Calculated properties

C20H10O4 (P-1); r2SCAN+rVV10; nearest neighbours (C–H): 1.08 Å; nearest neighbours (C–O): 1.22 Å; nearest neighbours (C–C): 1.36 Å
Ag<sub>2</sub>Zn<sub>2</sub>Ga (P4/mbm); r2SCAN meta-GGA; nearest neighbours (Ag–Zn): 2.62 Å; nearest neighbours (Ga–Ga): 2.78 Å